First-principles data

gaseous EtSH⁻, doublet, in loosely held pieces, anion of: ethanethiol / ωB97X-D3(BJ) (remark: the ion is at best metastable) / vibrational zero-point energy: 1.809 eV
bare (111) surface of Cu2O, ordered monolayer of the carboxylic acid C12H24O3 (R-COOH → RCOO* + H*, R = 11-hydroxyundecyl, H* on a surface anion) / optB88-vdW on rev-vdW-DF2 geometries (remark: this kind of calculation missed its lab check; a non-stoichiometric surface may be more stable; at one density or more, not every molecule is bonded to the surface; at one density or more, protons moved, so the layer isn't quite the equation's product; at one density or more, includes a rearrangement of the surface) / optimal packing density in terms of energy per molecule, comparing 3.23 and 4.84: 3.23 molecules/nm²
rhodium (Rh) [Fm-3m, #225], fully relaxed (110)[001] shear deformation / r2SCAN / initial shear modulus: 198 GPa
interstitial H near the interface of Al2O3 on GaN(0001), 4.6 Å into the amorphous Al2O3 from interface 2, the N face, (000-1), of GaN against Al2O3, bonded to 1 O at charge +1, bonded to 1 Al at charge -1, Fermi level at the VBM of GaN, against H2 molecules / HSE06 (remark: one site in one model; not checked against measurements) / ΔEf, charge state 0: 2.47 eV / ΔEf, charge state -1: 3.60 eV